Calculated properties

Q: What does r2SCAN, for the best-conducting or the mean polarisation give for ScPd2Ga in Fm-3m (remark: above a zero of ε1 at 2.27 eV that is too damped to count)?
A: The first plasmon energy Ep (best-conducting or mean polarisation) is 12.97 eV.

Task: estimate the r2SCAN+rVV10, for the best-conducting or the mean polarisation result for Ga2 Y1 in P6/mmm, no. 191.
Answer: first plasmon energy Ep (best-conducting or mean polarisation) 14.16 eV